Calculated properties

compound	method	result
F-43m ZnSe(110) on P-4m2 AlInP2(100) [zincblende (110)]	r2SCAN+rVV10	ideal work of separation 1.65 J m⁻²; shortest interfacial contact distance 2.32 Å; interface dipole Δ -0.15 eV
junction between Hg0.625Zn0.0625Mg0.3125S and MgS0.25Se0.6875Te0.0625, strained to CdS (001)	HSE06 + spin-orbit coupling	conduction-band edge of the second layer above that of the first layer 1.556 eV; valence-band edge of the first layer above that of the second layer 0.198 eV; calculated bandgap of the first layer 1.473 eV; calculated bandgap of the second layer 3.227 eV
junction between Al0.9375Ga0.0625As0.5625P0.4375 and Ge, strained to Ge (110)	HSE06 + spin-orbit coupling	valence-band edge of the first layer above that of the second layer -1.364 eV; calculated bandgap of the first layer 1.992 eV; calculated bandgap of the second layer 0.716 eV
Fm-3m Ni(111) on Fmmm Rb2P3(111)	r2SCAN+rVV10	shortest interfacial contact distance 2.10 Å; interface dipole Δ 3.26 eV